Q: What does PBEsol give for Pd₂In₂Bi (space group P3m1, trigonal) (on the lattice of Ni2In2Bi)?
A: The density of states within about 0.2 eV of the Fermi level is 0.360 states/eV per atom.

Task: estimate the PBE result for BaCuGaP₂ (space group I4̄m2, tetragonal) (+1% uniaxial strain along [100]) (remark: doubtful).
Answer: density of states within about 0.2 eV of the Fermi level 0.107 states/eV per atom

Q: What does PBEsol give for InGaBAs₃ (space group P3m1, trigonal) (on the lattice of InGaBP3)?
A: The density of states within about 0.2 eV of the Fermi level is 0.078 states/eV per atom.

Q: What does r2SCAN give for Ni₃SnPbS₂ (space group R3̄m, rhombohedral) (+1% biaxial strain in the (0001) plane)?
A: The density of states within about 0.2 eV of the Fermi level is 0.505 states/eV per atom, the energy relative to the unstrained cell is 1.117 meV/atom and the mean in-plane stress, positive in tension is 1.063 GPa.